DFT results

PBEsol gives cubic Mn2VGa (space group #225) a modulus of rigidity of 95 GPa and a Young's modulus (Y) of 248 GPa.